{"formula": "ScAgSSe", "sg": "Cm", "case": "-1% biaxial strain in the (010) plane", "xc": "PBEsol on HSE06 bands + SOC", "electron mobility at 300 K (mean over directions) [cm²/(V s)]": 61.15, "electron mobility at 300 K (in the strained plane, on average) [cm²/(V s)]": 53.75, "electron mobility at 300 K (normal to the strained plane) [cm²/(V s)]": 75.94, "hole mobility at 300 K (mean over directions) [cm²/(V s)]": 124.1, "hole mobility at 300 K (in the strained plane, on average) [cm²/(V s)]": 85.32, "hole mobility at 300 K (normal to the strained plane) [cm²/(V s)]": 201.6}
{"formula": "cubic Ca6SnSe2S6", "sg": "Fm-3m", "xc": "DFT-PBEsol", "remark": "doubtful", "static dielectric constant": 11.5}